DFT results

Formula & Space group & System & Method & Remark & Result \\
\hline
Cu$_{2}$FeAl & Fm-3m, no. 225 & - & r²SCAN+SOC & not the ground state & density of states within about 0.2 eV of the Fermi level 0.680 states/eV per atom; largest spin moment on one atom 2.958 μB; largest orbital moment on one atom, in size 0.060 μB \\
In$_{5}$Ga$_{2}$N$_{7}$ & R3m, no. 160 & - & GGA-PBEsol & - & shear modulus (Hill average) 58.92 GPa; Young's modulus (Hill average) 155.6 GPa; elastic constant C11 236.3 GPa; elastic constant C12 100.4 GPa; elastic constant C13 86.80 GPa; elastic constant C33 283.5 GPa \\
Zr2Ti2Si3GeTe4 & C2 & - & r²SCAN & doubtful: it includes the strain energy of another functional's geometry & formation energy -0.7 eV/atom \\
CO2 & Pbcn & at 1.5 GPa & r²SCAN+D3(BJ) & doubtful: two programs disagree under rVV10 & hole mass (harmonic mean over directions) 2.609 m_e \\